α-aluminium oxide (space group R3̄c, no. 167), C–Zn defect pair (C_Al–Zn_Al), charge +1, C1 symmetry, local vibrational mode: the 3rd highest of 3, mostly of atoms other than the defect's C by HSE06 at r2SCAN's lattice (remark: its lab check passed, but had no case like this) -> mode frequency (harmonic) 1083 cm⁻¹
H₂O* → OH* + H* on Mo(321) precovered with 3.0 (CH₃)₃CN/nm², 1.67 nm² cell by rev-vdW-DF2 (remark: the layer has a lower arrangement that the search missed; counts from the reactant's rearranged layer; the top may be too high, as its layer is in a higher form than the reactant's; the search may have missed a lower arrangement of the layer) -> length of the breaking O-H bond in the transition state 1.25 angstrom, absolute value of the transition-state imaginary frequency, frozen slab 1381 cm⁻¹, Bader charge on the adsorbate in the transition state (net) -0.40 e, zero-point energy contribution to the forward activation barrier -0.19 eV
4H-carborundum, Ru at the Si position, on the hexagonal site of Si, net spin 1 μB at charge +1 and 0 μB at charge 0 by DD-r2SCAN -> E(+/0) - E_VBM 0.88 eV, E_CBM - E(+/0) 2.62 eV
perovskite-phase SrZrO₃ with 2 tantalum substituted for zirconium and 1 strontium vacancy for every 8 formula units, lowest arrangement found, stress-free, space group P1, pseudocubic axes a ≤ b ≤ c, single domain at 0 K and fixed strain by DFT-LDA (remark: the same calculation in r2SCAN+rVV10 missed its lab check; the cell is polar, so this may be a frozen ferroelectric's response) -> mean static relative permittivity 38.8, static relative permittivity along the a axis 40.2, static dielectric constant along b 39.6, static permittivity parallel to the c axis 36.5
wurtzite gallium(III) nitride, Fe–Si defect pair (Fe_Ga–Si_Ga), charge 0, C1 symmetry, local vibrational mode: the 4th highest of 8, mainly a stretch of N-Si by r²SCAN (remark: may lie within the host's longitudinal optical band) -> change in harmonic wavenumber when the defect's silicon-28 atom is replaced by silicon-30 -4.5 cm⁻¹
OH-terminated amorphous HfO₂ (6.7 OH nm⁻²), C atom (in C6H16HfN2; bonded to 2 H, N and C; one of 2 alike) of the adsorbed product of the step O-H* + O-Hf(NEtMe)3* → (O)2Hf(NEtMe)2* + HNEtMe (earlier: Hf(NEtMe)4 binds at O-H and loses NEtMe as HNEtMe), coverage 0.84 per nm² by PBEsol ΔSCF on r2SCAN+rVV10 geometries (remark: its lab check passed, but had no case like this; one small patch, and a learned potential made the glass; the product may have lower forms) -> C 1s binding energy (referenced to the vacuum level of the adsorbate-free surface, calibrated to one measured line) 290.10 eV
outward boron transport at the (110)-oriented tungsten surface, 1.8 B atoms/nm², from its most stable site 2.15 to 4.3 Å deep to that up to 2.15 Å deep by rev-vdW-DF2 + harmonic transition-state theory (remark: not checked against measurements) -> log₁₀[k(200 °C)/s⁻¹] -4.5, log₁₀[k(300 °C)/s⁻¹] -1.4, log₁₀[k(400 °C)/s⁻¹] 0.8
amorphous In-Ga-Zn-O (In:Ga:Zn = 2:3:1), O atom (bonded to 2 In and 1 Ga; 3.40 Å from the defect) at an O vacancy (charge +2; the missing O was bonded to 2 In, 1 Ga and 1 Zn; nearest metals In at 2.1 Å, Ga at 2.2 Å, In at 2.3 Å, Zn at 2.6 Å and In at 3.2 Å) by HSE06 on r2SCAN geometries (remark: such values missed their lab check; a learned potential made the glass) -> C_Q(¹⁷O) 5.58 MHz
OSiMe3- and OH-terminated amorphous SiO₂ (2.1 and 2.1 per nm², respectively), O atom (in CO; bonded to C) of reacted CO (turned into C2H3O (with CH3 from the slab, on Si)), coverage 0.69 per nm² by r2SCAN ΔSCF on r2SCAN+rVV10 geometries (remark: its lab check passed, but had no case like this; one small patch, and a learned potential made the glass; the surface is metastable, as it has a lower form; other products may be lower) -> O 1s binding energy (referenced to the vacuum level of the adsorbate-free surface, calibrated to one measured line) 536.55 eV, O 1s BE shift from the substrate signal -1.04 eV, initial-state term of ΔE_B(O 1s) relative to the substrate line -0.85 eV, final-state contribution to the O 1s core-level shift relative to the substrate peak -0.19 eV
monoclinic zirconium oxide, Ga at the Zr position, charge 0, spin 1/2, about C1 symmetry, nucleus: Zr with 7 O at 2.05 to 2.29 Å, 2.29 Å from the atom with the most spin by PBEsol on HSE06 geometries (remark: a lower, rearranged state exists; the isotropic part lacks core polarization) -> b(⁹¹Zr) (axial hf coupling, A∥ = a + 2b) 0.41 MHz
trimolybdenum silicide (Mo₃Si) (space group Pm3̄n, no. 223), carbon atoms randomly occupying molybdenum lattice sites, 6.2 per 100 lattice sites, or 8% of the Mo sites by GGA-PBEsol (remark: many defects may have changed form on relaxing) -> smallest nearest-neighbour separation between carbon atoms 2.96 angstrom, minimum C–Si nearest-neighbor distance 1.90 angstrom, minimum C–Mo nearest-neighbor distance 2.06 angstrom, smallest nearest-neighbour separation between silicon atoms 3.81 angstrom, minimum Si–Mo nearest-neighbor distance 2.46 angstrom, smallest nearest-neighbour separation between molybdenum atoms 2.35 angstrom
hafnium monocarbide (HfC) (space group Fm3̄m, no. 225), Si diffusion by exchange with a vacancy, on Hf's site, paired with a vacancy of Hf by optB86b-vdW on r2SCAN geometries (remark: not checked against measurements; a lower path may be missing; activation energies built on it missed their lab check) -> activation energy for migration in three dimensions 3.91 eV, highest transition-state energy among the impurity hops, referenced to the ground-state impurity–vacancy complex 1.74 eV